r²SCAN+rVV10 predicts that F2 adsorbed on Si(100)-(2×1), with one OH and one H on each dimer, and every OH on the same side of the row (coverage 0.85 per nm², reacted: split into 2 × F (on Si), 1 F-F bond opened) has a change in vacuum level on adsorption of 0.22 eV.